Computed values

We ran LAK on NbTa3C4 in Cmmm (remark: doubtful: it includes the strain energy of another functional's geometry) and found that its ΔHf is -0.63 eV per atom. When Hf2CaPbO6 in P4/mmm is calculated with r²SCAN (remark: doubtful), the ΔHf is -3.10 eV per atom. We ran PET-OMat-S (machine-learned potential) on tetragonal lanthanum carbide in I4/mmm and found that its ΔHf is -0.24 eV per atom. As measured, it has a formation enthalpy of -17 kcal/mol (298 K). We ran PBE on ZnCa3O4 in Imm2 and found that its ΔHf is -2.47 eV per atom. We ran PBE on Bi2AgMg4Sb3 in Pm and found that its ΔHf is -0.09 eV per atom. We ran SevenNet-0 (machine-learned potential) on SnAl2SrO6 in R32 and found that its ΔHf is -2.46 eV per atom. We ran PBEsol on Rh3Ru in P6_3/mmc (remark: doubtful: it includes the strain energy of another functional's geometry) and found that its ΔHf is 0.05 eV per atom. When SnBi2NiO6 in R3 is calculated with PBE (remark: doubtful: it includes the strain energy of another functional's geometry), the ΔHf is -1.21 eV per atom. When Bi2CdO6 in P4_2/mnm is calculated with PBE (remark: doubtful), the ΔHf is -0.78 eV per atom. We ran PBE on SnNbPb2O6 in P4/mmm (remark: doubtful: it includes the strain energy of another functional's geometry) and found that its ΔHf is -1.53 eV per atom. We ran LDA on AlGa3PAs3 in Cm (remark: doubtful: it includes the strain energy of another functional's geometry) and found that its ΔHf is -0.36 eV per atom. When ZrSiGe2 in R3m is calculated with PBEsol+SOC (remark: doubtful: it includes the strain energy of another functional's geometry), the ΔHf is 0.27 eV per atom. When Co3Rh in Pm-3m is calculated with PET-OMat-S (machine-learned potential), the ΔHf is 0.05 eV per atom. We ran r²SCAN on Li3SbO4 in I4/mmm (remark: doubtful: it includes the strain energy of another functional's geometry) and found that its ΔHf is -2.04 eV per atom. When SnCuSb2 in R3m is calculated with PBEsol, the ΔHf is 0.23 eV per atom. We ran SevenNet-l3i5 (machine-learned potential) on FeRuS4 in P2/m and found that its ΔHf is -0.48 eV per atom. We ran PBEsol on InMn3N in Pm-3m (remark: doubtful) and found that its ΔHf is -0.20 eV per atom. When SnGe7Si4 in Cm is calculated with PBEsol, the ΔHf is 0.05 eV per atom. When HgCd3S3Se in Pm is calculated with PET-OMat-S+D3(BJ) (machine-learned potential), the ΔHf is -0.53 eV per atom. We ran PET-OMat-S (machine-learned potential) on PtPdZr2GeSi in Pmm2 and found that its ΔHf is -0.89 eV per atom. We ran PET-MAD-S 1.6 (machine-learned potential) on Ga5InN6 in P2/m and found that its ΔHf is -0.12 eV per atom. We ran r²SCAN on Sn2Ge5Si in R3m and found that its ΔHf is 0.08 eV per atom. When CoFeMn2 in Pmm2 is calculated with PBE (remark: doubtful), the ΔHf is 0.07 eV per atom. When In2ScAlN4 in R3m is calculated with PBE (remark: doubtful: it includes the strain energy of another functional's geometry), the ΔHf is -0.55 eV per atom.